Computed values

crystal  symmetry  method  remark  volume [Å^3/atom]
W$_6$Fe$_7$ μ phase  -  PET-OMat-S (machine-learned potential)  -  13
AlGaTe5  P1  HSE06+D3  -  33
O6 Sc3 Zr1  P2$_1$/m  hybrid DFT (HSE06)  -  11
Zr3SnO8  P-43m  hybrid DFT (HSE06)  -  11
Sn2PtSe6  P-31m  DFT (LDA)  doubtful: it relaxed to a cell whose proportions differ from the given one's by over 8%  23
Ag2 Ir1 Y3  P-3m1  DFT-PBEsol  -  21
As1 Bi1 Ga4 P2  P-42m  SG4  -  23
Lu1 Mg1 Ni9 Y1  R3m  SevenNet-0 (machine-learned potential)  -  14
Br6 K2 V1  C2/m  vdW-DF2  -  32
Te2O3ClF  P1  HSE06+D3  -  19
Cd3Zn2SeTe2S2  Pm  Stillinger-Weber (force field)  -  27
Ag2 Co2 Cu3  C2/m  MACE-MPA-0 (machine-learned potential)  -  14
Cd2 Hg2 S1 Se7 Zn4  Pm  Stillinger-Weber (force field)  -  25
Pb4 S1 Se4 Sr1  Immm  hybrid DFT (HSE06)  -  29
Ga4 Mn5 Zn1  P4/mmm  PET-OMat-S (machine-learned potential)  -  14
Al4 As1 In1 P4  R3m  DFT (r2SCAN)  -  22